Computed values

According to r2SCAN, the (100) surface of Sr3Sc2O6 (Cmce) has a γ_surf of 1.06 J/m^2.
At the r2SCAN level, the monoclinic BiBa3O6(10-3) surface (P21/c) shows a γ_surf of 0.35 J/m^2.